First-principles data

## SnAt2 [R-3m]
r2SCAN+rVV10 results
density ρ: 6.944 g/cm³
mean nearest-neighbor separation: 3.263 Å
cell parameter a: 4.536 Å
cell parameter along the c axis: 43.38 Å
mean Sn-site bond distance (CN = 6): 3.263 Å

## CuTiO3 [Pnma]
DFT-r2SCAN results
density ρ: 5.313 g/cm³
mean nearest-neighbor separation: 1.924 Å
cell parameter a: 5.257 Å
unit-cell parameter b: 7.282 Å
cell parameter along the c axis: 5.206 Å
mean Cu-site bond distance (CN = 8): 2.365 Å

## NiMoCl6 [R-3]
DFT-r2SCAN results
density ρ: 3.581 g/cm³
mean nearest-neighbor separation: 2.386 Å
cell parameter a: 6.012 Å
cell parameter along the c axis: 16.33 Å
mean Cl-site bond distance (CN = 2): 2.394 Å

## L21 UNi2In, biaxial ε_∥ = +2.4%, (001) plane
DFT-r2SCAN results
density ρ: 11.46 g/cm³
mean nearest-neighbor separation: 2.808 Å
d_min(Ni–first shell): 2.808 Å
maximum distance from Ni to its first-shell neighbors: 2.808 Å
relative change in the (001) interplanar spacing: -1.893 %

## Sr2Co3Sb4 [P-4m2]
DFT-r2SCAN results
density ρ: 6.692 g/cm³
mean nearest-neighbor separation: 2.694 Å
cell parameter a: 4.398 Å
cell parameter along the c axis: 10.77 Å
mean Co-site bond distance (CN = 4): 2.486 Å

## Cd2ScPd3 [P4/mmm]
DFT-PBEsol results
density ρ: 9.687 g/cm³
mean nearest-neighbor separation: 2.791 Å
cell parameter a: 3.354 Å
cell parameter along the c axis: 8.974 Å
mean Cd-site bond distance (CN = 14): 2.991 Å

## VZnCd2Sn3 [C2/m]
DFT-PBEsol results
remark: not the ground state
density ρ: 7.545 g/cm³
mean nearest-neighbor separation: 2.935 Å
cell parameter a: 9.759 Å
unit-cell parameter b: 6.536 Å
cell parameter along the c axis: 5.869 Å
conventional-cell β: 124.9 deg

## AlMoN2 [P-3m1]
DFT-r2SCAN results
density ρ: 6.821 g/cm³
mean nearest-neighbor separation: 2.055 Å
cell parameter a: 2.833 Å
cell parameter along the c axis: 5.286 Å
mean Al-site bond distance (CN = 6): 2.004 Å